First-principles data

| Formula | Space group | System | Functional | Remark | Result |
|---|---|---|---|---|---|
| Co4Ni4AsP3 | I4mm | at 10 GPa | DFT (PBEsol) | - | electronic density of states near the Fermi level (within about 0.4 eV) 0.365 states/eV per atom |
| Na3LuCl6 | R3 | - | r2SCAN meta-GGA | - | reciprocal of the direction-averaged inverse hole effective mass 1.526 m₀ |
| RbCrF6 | R-3 | biaxially strained by -2.4% in the (0001) plane | HSEsol | without LO-TO splitting | highest phonon wavenumber at q = 0 (without LO–TO splitting) 701 cm⁻¹ |
| Nb6PtAu | Pm-3 | - | PET-OMAD-S (machine-learned potential) | - | formation enthalpy -0.29 eV/atom |
| Mg3Pt2Ag | P4/mmm | - | r2SCAN meta-GGA | - | ρ(300 K) 4.5 μΩ cm |
| B5N4P | I-4 | - | DFT (PBEsol) | without LO-TO splitting | highest phonon wavenumber at q = 0 (without LO–TO splitting) 1052 cm⁻¹ |
| Mg2Cd2HgTe5 | R3m | - | r2SCAN meta-GGA | - | frequency of the lowest Γ-point optical mode (negative values denote imaginary frequencies) 18.60 cm⁻¹ |
| NaAlTe2 | P-4m2 | - | DFT (PBEsol) | - | mean atomic volume 33.8 A^3/atom |
| ZrVW2 | P4/mmm | - | optB88-vdW | - | electronic density of states near the Fermi level (within about 0.2 eV) 1.192 states/eV per atom; mean Fermi speed 4.119 10⁵ m/s |
| CaLaS2 | R-3m | - | PET-OMat-S (machine-learned potential) | - | mean atomic volume 24.3 A^3/atom |
| LiTlCl2 | Cmcm | +3% biaxial strain in the (010) plane, other dimensions held | SOGGA | - | mean electronic dielectric constant ε_∞ 3.527; zero-frequency electronic refractive index (directional average) 1.878 |
| NaLi5Br2I4 | Cmmm | - | DFT (PBEsol) | - | formation enthalpy -1.46 eV/atom |